First-principles data

diffusion of the pair of substitutional S and a vacancy on Al sites along the Σ5 (310)[001] symmetric tilt grain boundary in CsCl-type IrAl by GGA-PBEsol (remark: not checked against measurements) => E_seg relative to the same defect in bulk IrAl (negative = bound) -2.01 eV